{"compound": "polar orthorhombic (Pca21) Hf0.5Zr0.5O2 with Ga on 12.5% of the cation sites and compensating vacancies on 3.12% of the O sites", "system": "stress-free, one quasi-random Hf14Zr14Ga4O62 cell", "method": "HSE06 hybrid DFT", "remark": "not checked against measurements; the polar phase is strongly distorted", "mean optical permittivity": 4.40}
{"compound": "Y,Ce-codoped t-Hf0.5Zr0.5O2 (P42/nmc) with 12.5% Y and 6.25% Ce on the cation sublattice and 3.12% of O sites vacant for charge compensation", "system": "relaxed lattice parameters and positions (zero stress), one Hf13Zr13Y4Ce2O62 SQS, no configurational averaging", "method": "r2SCAN meta-GGA", "remark": "not checked against measurements; the tetragonal cell is distorted, and is tetragonal only on average; nearer to cubic than to tetragonal", "mean optical permittivity": 4.91}
{"compound": "Ce-doped tetragonal ZrO2 (P42/nmc) with 12.5% of the cation sites substituted", "system": "relaxed lattice parameters and positions (zero stress), one Zr28Ce4O64 SQS, no configurational averaging", "method": "r2SCAN meta-GGA", "remark": "not checked against measurements", "mean optical permittivity": 5.33}
{"compound": "Sr-substituted polar orthorhombic Hf0.25Zr0.75O2 with Sr on 3.12% of cation sites and 1.56% of the O sites vacant to compensate it", "system": "relaxed lattice parameters and positions (zero stress), one Zr24Hf7SrO63 SQS, no configurational averaging", "method": "HSE06 hybrid DFT", "remark": "not checked against measurements", "mean optical permittivity": 4.57}
{"compound": "polar orthorhombic (space group No. 29) ZrO2 co-substituted with La (6.25% of cation sites) and Y (6.25% of cation sites) plus compensating O-site vacancies (3.12% of O sites)", "system": "relaxed lattice parameters and positions (zero stress), one Zr28La2Y2O62 SQS, no configurational averaging", "method": "DFT (PBEsol)", "remark": "not checked against measurements; the polar phase is strongly distorted", "mean optical permittivity": 5.34}
{"compound": "Hf0.5Zr0.5O2:(Lu,Ta) in the polar Pca2₁ phase, on 6.25% and 6.25% of cation sites respectively", "system": "relaxed lattice parameters and positions (zero stress), one Hf14Zr14Lu2Ta2O64 SQS, no configurational averaging", "method": "HSE06 hybrid DFT", "remark": "not checked against measurements", "mean optical permittivity": 4.56}
{"compound": "HfO2:(Sc,Ta) in the polar Pca2₁ phase, on 6.25% and 6.25% of cation sites respectively", "system": "relaxed lattice parameters and positions (zero stress), one Hf28Sc2Ta2O64 SQS, no configurational averaging", "method": "DFT-LDA", "remark": "not checked against measurements", "mean optical permittivity": 5.23}
{"compound": "polar orthorhombic (space group No. 29) Hf0.5Zr0.5O2 co-substituted with Y (6.25% of cation sites) and Sc (6.25% of cation sites) plus compensating O-site vacancies (3.12% of O sites)", "system": "relaxed lattice parameters and positions (zero stress), one Hf14Zr14Y2Sc2O62 SQS, no configurational averaging", "method": "r2SCAN+rVV10", "remark": "not checked against measurements; the polar phase is strongly distorted", "mean optical permittivity": 4.78}
{"compound": "HfO2 in the tetragonal P42/nmc phase", "system": "epitaxial constraint: polar phase (011), biaxial strain -1%, orientation chosen by lowest energy for this phase", "method": "r2SCAN+rVV10", "remark": "not checked against measurements; the tetragonal cell is distorted, and is tetragonal only on average", "mean optical permittivity": 4.72}
{"compound": "ZrO2:(Ca,Ta) in the polar Pca2₁ phase, on 3.12% and 6.25% of cation sites respectively", "system": "relaxed lattice parameters and positions (zero stress), one Zr29Ta2CaO64 SQS, no configurational averaging", "method": "DFT-LDA", "remark": "not checked against measurements", "mean optical permittivity": 5.51}
{"compound": "monoclinic Hf0.5Zr0.5O2 (P21/c) alloyed with C at 3.12% of the metal sites", "system": "relaxed lattice parameters and positions (zero stress), one Zr16Hf15CO64 SQS, no configurational averaging", "method": "r2SCAN meta-GGA", "remark": "not checked against measurements", "mean optical permittivity": 4.62}
{"compound": "polar orthorhombic (space group No. 29) ZrO2 co-substituted with La (3.12% of cation sites) and Ga (3.12% of cation sites) plus compensating O-site vacancies (1.56% of O sites)", "system": "relaxed lattice parameters and positions (zero stress), one Zr30LaGaO63 SQS, no configurational averaging", "method": "DFT (PBEsol)", "remark": "not checked against measurements", "mean optical permittivity": 5.49}
{"compound": "lanthanum-doped tetragonal Hf0.5Zr0.5O2 (space group P42/nmc) with La on 12.5% of its cation sites and compensating vacancies on 3.12% of its O sites", "system": "lattice-matched to the polar phase's (111) plane under -2% biaxial strain, own minimum-energy orientation, cation disorder from a single Hf14Zr14La4O62 SQS", "method": "DFT-LDA", "remark": "not checked against measurements; the tetragonal cell is distorted, and is tetragonal only on average", "mean optical permittivity": 5.28}
{"compound": "monoclinic (P21/c) ZrO2 with La on 12.5% and Ge on 6.25% of cation sites and compensating vacancies on 3.12% of O sites", "system": "relaxed lattice parameters and positions (zero stress), one Zr26La4Ge2O62 SQS, no configurational averaging", "method": "r2SCAN+rVV10", "remark": "not checked against measurements", "mean optical permittivity": 4.77}
{"compound": "zinc-doped tetragonal ZrO2 (space group P42/nmc) with Zn on 3.12% of its cation sites and compensating vacancies on 1.56% of its O sites", "system": "lattice-matched to the polar phase's (001) plane under 0% biaxial strain, own minimum-energy orientation, cation disorder from a single Zr31ZnO63 SQS", "method": "r2SCAN meta-GGA", "remark": "not checked against measurements", "mean optical permittivity": 5.00}
{"compound": "ZrO2 with the monoclinic P21/c structure, Co acceptors on 3.12% of the cation sublattice, O-site vacancies (1.56%) providing charge compensation", "system": "relaxed lattice parameters and positions (zero stress), one Zr31CoO63 SQS, no configurational averaging", "method": "r2SCAN+rVV10", "remark": "not checked against measurements", "mean optical permittivity": 4.87}
{"compound": "Ta,N-codoped t-ZrO2 (P42/nmc) with 6.25% Ta on the cation sublattice and 3.12% N on the anion sublattice", "system": "relaxed lattice parameters and positions (zero stress), one Zr30Ta2O62N2 SQS, no configurational averaging", "method": "DFT-LDA", "remark": "not checked against measurements", "mean optical permittivity": 5.75}
{"compound": "monoclinic (P21/c) HfO2 with Y on 3.12% and Gd on 3.12% of cation sites and compensating vacancies on 1.56% of O sites", "system": "relaxed lattice parameters and positions (zero stress), one Hf30YGdO63 SQS, no configurational averaging", "method": "r2SCAN meta-GGA", "remark": "not checked against measurements", "mean optical permittivity": 4.50}
{"compound": "La,F-codoped t-ZrO2 (P42/nmc) with 12.5% La on the cation sublattice and 6.25% F on the anion sublattice", "system": "relaxed lattice parameters and positions (zero stress), one Zr28La4O60F4 SQS, no configurational averaging", "method": "r2SCAN meta-GGA", "remark": "not checked against measurements; the tetragonal cell is distorted, and is tetragonal only on average", "mean optical permittivity": 4.85}
{"compound": "magnesium-doped tetragonal HfO2 (space group P42/nmc) with Mg on 3.12% of its cation sites and compensating vacancies on 1.56% of its O sites", "system": "lattice-matched to the polar phase's (111) plane under -3% biaxial strain, own minimum-energy orientation, cation disorder from a single Hf31MgO63 SQS", "method": "r2SCAN meta-GGA", "remark": "not checked against measurements; the tetragonal cell is distorted, and is tetragonal only on average", "mean optical permittivity": 4.51}
{"compound": "Al,Ga-codoped t-ZrO2 (P42/nmc) with 3.12% Al and 3.12% Ga on the cation sublattice and 1.56% of O sites vacant for charge compensation", "system": "relaxed lattice parameters and positions (zero stress), one Zr30AlGaO63 SQS, no configurational averaging", "method": "r2SCAN+rVV10", "remark": "not checked against measurements", "mean optical permittivity": 5.00}
{"compound": "tetragonal (P42/nmc) HfO2 with La on 6.25% of the cation sites, Y on 6.25% of the cation sites and compensating vacancies on 3.12% of the O sites", "system": "stress-free, one quasi-random Hf28La2Y2O62 cell", "method": "DFT-LDA", "remark": "not checked against measurements; the tetragonal cell is distorted, and is tetragonal only on average", "mean optical permittivity": 5.10}
{"compound": "In-substituted polar orthorhombic ZrO2 with In on 6.25% of cation sites and 1.56% of the O sites vacant to compensate it", "system": "relaxed lattice parameters and positions (zero stress), one Zr30In2O63 SQS, no configurational averaging", "method": "DFT-LDA", "remark": "not checked against measurements", "mean optical permittivity": 5.44}
{"compound": "ZrO2 in the tetragonal P42/nmc phase", "system": "epitaxial constraint: polar phase (101), biaxial strain 0%, orientation chosen by lowest energy for this phase", "method": "DFT-LDA", "remark": "not checked against measurements", "mean optical permittivity": 5.59}